{"formula": "orthorhombic YF3", "sg": "Pnma", "case": "interstitial Ar", "xc": "r2SCAN with HSE06 band edges", "remark": "the carriers may be the host's own; a lower state may be missing; a charge may not be stable; the host's gap may be too narrow; the carriers probably lie mostly on the host's atoms", "(-2/0) CTL above the VBM [eV]": 9.01, "(-2/0) CTL below the CBM [eV]": 1.25, "(-4/-2) CTL above the VBM [eV]": 9.64, "(-4/-2) CTL below the CBM [eV]": 0.62}
{"formula": "Ga₂O₃ with an amorphous structure", "case": "Ga atom (bonded to 5 O; 3.13 Å from the defect) at an O vacancy (charge +2; the missing O was bonded to 3 Ga; nearest metals Ga at 1.9 Å, Ga at 1.9 Å, Ga at 2.0 Å, Ga at 3.1 Å and Ga at 3.2 Å)", "xc": "LAK on r2SCAN geometries", "remark": "such values missed their lab check; a learned potential made the glass; the sign means little, as η is near 1", "nuclear quadrupole coupling constant C_Q of ⁷¹Ga [MHz]": -8.3}
{"formula": "α-cristobalite SiO₂(101) with a single-silanol density of 4.9 nm⁻²", "case": "reaction O-Y(C5H5)2* + H2O → O-Y(C5H5)(OH)* + CpH (co-reactant's ligand exchange; following O-H* + YCp3 → O-Y(C5H5)2* + CpH; the grafted Y is bonded to one O and one OH of the surface), cell area 1.63 nm²", "xc": "transition-state theory on rev-vdW-DF2//r2SCAN+rVV10", "remark": "r2SCAN+rVV10 missed its lab check on barriers; the products lie above the transition state", "log_10 r for barrier crossing from the gas phase (r in s⁻¹ per unoccupied site, p = 1 Torr, T = 200 °C)": 3.6, "log_10 r for barrier crossing from the gas phase (r in s⁻¹ per unoccupied site, p = 1 Torr, T = 300 °C)": 3.3, "log_10 r for barrier crossing from the gas phase (r in s⁻¹ per unoccupied site, p = 1 Torr, T = 400 °C)": 3.1, "log10 k for the surface reaction of the adsorbed reactant (k in s⁻¹, 100 °C)": 2.0, "log10 k for the surface reaction of the adsorbed reactant (k in s⁻¹, 200 °C)": 3.9, "log10 k for the surface reaction of the adsorbed reactant (k in s⁻¹, 300 °C)": 5.2}
{"formula": "bare θ-TaN(0001), ending in Ta", "case": "F atom (in F4Mo; bonded to Mo; one of 2 alike) of reacted MoF6 (split into F4Mo (on Ta) and 2 × F (on Ta)), coverage 1.12 × 10¹⁴ cm⁻²", "xc": "r2SCAN ΔSCF on r2SCAN+rVV10 geometries", "remark": "its lab check passed, but had no case like this; the surface is metastable, as it has a lower form; other products may be lower", "BE(F 1s) relative to the Fermi edge with single-line experimental calibration [eV]": 683.96}
{"formula": "hexagonal lanthanum oxide", "case": "lanthanum-site carbon, N↑ − N↓ equivalent to 1 μB at q = 0 and 0 μB at q = -1, higher-lying local minimum at q = 0", "xc": "HSE", "remark": "it has rearranged away from the named sites; one charge is never the lowest (negative U); such energies were too low in their lab check", "vertical transition energy for radiative electron capture, initial charge state 0 [eV]": 0.66, "optical ionization energy (vertical) for electron detrapping from charge -1 [eV]": 4.49}
{"formula": "beta-silicon nitride", "case": "silicon-site titanium complexed with a hydrogen interstitial, N↑ − N↓ equivalent to 1 μB at q = 0 and 0 μB at q = -1, higher-lying local minimum at q = -1", "xc": "r²SCAN", "mass-weighted structural difference ΔQ = (Σ mi ΔR_i²)^½ between charge states 0 and -1 [amu^½ Å]": 2.11, "maximum ionic displacement between the 0 and -1 charge states [Å]": 0.16}
{"formula": "Ni(CH₃N(CH₃)CH₂C(CH₃)O)(ads) on Ni₂Al₃(101̄1) with outermost Al layer", "xc": "rev-vdW-DF2", "d_min(Ni–Al), adsorbate Ni to surface Al [Å]": 2.31, "d_min(C–Al), adsorbate C to surface Al [Å]": 2.12, "d_min(O–Al), adsorbate O to surface Al [Å]": 1.79, "longest C–C bond in the adsorbed species [Å]": 1.56, "C–O bond length in the adsorbate [Å]": 1.43, "Ni–N bond length in the adsorbate [Å]": 2.03}
{"formula": "NiAl", "sg": "Pm-3m", "case": "Cl on Ni's site, CsCl type structure, 108-site supercell", "xc": "r²SCAN", "remark": "not checked against measurements", "site preference energy (by which it's more stable than Cl on Al's site, with the chemical potentials of the host's elements equally far below the pure elements') [eV]": 0.33, "site preference energy (by which it's more stable than interstitial Cl, with the chemical potentials of the host's elements equally far below the pure elements') [eV]": 2.69}
{"formula": "wurtzite gallium nitride", "case": "gallium-site indium complexed with gallium-site silicon, charge +1, C1 symmetry, local vibrational mode: the 3rd highest of 7, mainly a stretch of N-Si", "xc": "HSE06 at r2SCAN's lattice", "remark": "may lie within the host's longitudinal optical band", "harmonic wavenumber [cm⁻¹]": 779}
{"formula": "a 6-layer stack of WS2 in AbA BcB AbA CaC AbA BcB stacking", "case": "sites lettered from the bottom, anions in capitals", "xc": "rev-vdW-DF2", "remark": "not checked against measurements; this method probably binds layers somewhat too strongly", "interlayer E_bind (per interface) [meV/Å^2]": 22.58}
{"formula": "amorphous AlOF model", "case": "ligand transfer F* + GeCl4 → Cl* + GeFCl3, which hands Cl to a top Al atom (originally bonded to 4 F and 2 O), 1.39 nm² supercell", "xc": "r2SCAN+rVV10", "remark": "one site of one small amorphous model; the starting site has a lower form", "Cl-Al separation at the saddle point (bond formed in the reaction) [Å]": 2.78, "Ge-F separation at the saddle point (bond formed in the reaction) [Å]": 1.91, "r(Ge-Cl) at the TS, bond broken [Å]": 2.52, "r(F-Al) at the TS, bond broken [Å]": 3.62, "lower-bound estimate of the imaginary harmonic frequency at the transition state [cm⁻¹]": 60}
{"formula": "one Br atom on free-standing graphene with a divacancy whose 4 rim atoms are replaced by N and O in turn", "case": "at the transition state for passing through", "xc": "RPBE-D3(0) on r2SCAN+rVV10 geometries", "remark": "bonds of the sheet break open", "net spin moment [μB]": 0.77}